We ran LDA on Cd1 Hg1 Mg1 O3 (space group Cc, monoclinic) (remark: doubtful: it includes the strain energy of another functional's geometry) and found that its energy of mixing from Hg2MgO3 and Cd2MgO3 in the Cmc21 structure is -1.853 meV/atom.